DFT results

With r²SCAN+U, we obtain for Ca2WMoO6 [P21/c] an electron effective mass for density of states calculations of 2.4 m₀, a N$_c$ at 300 K of 9.1e+19 cm⁻³, an energy distance to the next-lowest conduction band with the same spin orientation of 0.04 eV, a hole effective mass of 4.3 m₀, a hole DOS effective mass of 5.7 m₀ and a valence-band effective DOS at 300 K of 3.4e+20 cm⁻³.
With r²SCAN+rVV10, we obtain for triclinic C$_{12}$H$_{24}$MnN$_{10}$O$_{10}$ [P-1] an electron effective mass for density of states calculations of 12 m₀, a N$_c$ at 300 K of 1.1e+21 cm⁻³, an energy distance to the next-lowest conduction band with the same spin orientation of 0.26 eV, an exchange splitting between the conduction band minima of the two spin channels of 0.00 eV, a hole DOS effective mass of 9.6 m₀ and a valence-band effective DOS at 300 K of 7.5e+20 cm⁻³.